DFT results

crystal	system	theory	remark	energy difference from the wurtzite phase, E − E_wurtzite [meV per formula unit]
rock-salt ZnO co-doped with 16.7 at.% Na and 16.7 at.% Y (cation basis)	stress-free, Zn32Na8Y8O48 SQS supercell, one configuration	DFT (PBEsol)	the same calculation in r2SCAN+rVV10 missed its lab check	17.0